We ran r²SCAN on NaClO3 (P213) and found that its formation energy per atom is -0.7 eV per atom. In experiments on it, the formation enthalpy is -366 kJ/mol (298 K). When tetragonal Li4MgRh2Ge (P-4m2) is calculated with r²SCAN, the formation energy per atom is -0.4 eV per atom. We ran r²SCAN+rVV10 on triclinic C10H8ClCuN2S (P-1) and found that its formation energy per atom is 0.0 eV per atom. We ran r²SCAN+rVV10 on monoclinic yttrium sesquitelluride (Y2Te3) (C2/m) and found that its formation energy per atom is -1.7 eV per atom. When Rb2Pu3OsO12 (P-1) is calculated with r²SCAN+U, the formation energy per atom is -2.4 eV per atom. We ran r²SCAN+rVV10 on monoclinic SrSn6Bi2 (C2/m) and found that its formation energy per atom is -0.2 eV per atom. When hexagonal BaRh2Zn3 (P6/mmm) is calculated with r²SCAN, the formation energy per atom is -0.4 eV per atom. When orthorhombic Ba4Nb4O11 (Cmmm) is calculated with r²SCAN, the formation energy per atom is -2.9 eV per atom. When monoclinic YSn3S6 (P2_1/m) is calculated with r²SCAN, the formation energy per atom is -0.9 eV per atom. We ran r²SCAN on monoclinic Rb2LaSmO4 (P2/m) and found that its formation energy per atom is -2.8 eV per atom. We ran r²SCAN+rVV10 on tetragonal Ba2Au3InSb4 (P-4m2) and found that its formation energy per atom is -0.6 eV per atom. We ran r²SCAN+U on orthorhombic UTaO5 (P222_1) and found that its formation energy per atom is -3.3 eV per atom. We ran r²SCAN on tetragonal BaAg2In2 (I4/mmm) and found that its formation energy per atom is -0.4 eV per atom. We ran r²SCAN+U on La2FeAlO6 (R-3) and found that its formation energy per atom is -3.3 eV per atom. We ran r²SCAN+U on Mn3PaO8 (C2/m) and found that its formation energy per atom is -2.3 eV per atom. We ran r²SCAN+rVV10 on triclinic C10H8CoN2O6V2 (P-1) and found that its formation energy per atom is -0.7 eV per atom.